interstitial Ga near the interface of amorphous SiO2 on amorphous InGaZnO4 (model 2), 0.5 Å into the amorphous InGaZnO4 from interface 2, bonded to 5 O at charge +3, bonded to 1 In + 3 O at charge +1 / HSE06 (remark: one site in one model; shallow levels aren't counted; includes a wider rearrangement of the stack; the defect moves or rebonds away from this site; its depth differs with its charge) / stable charge state across the a-InGaZnO4 band gap 3 e
Sn_Ga near the a-HfO2/a-InGaZnO4 interface, 2.4 Å into the amorphous InGaZnO4 from interface 2 / HSE06 (remark: one site in one model; shallow levels aren't counted) / stable charge state across the a-InGaZnO4 band gap 1 e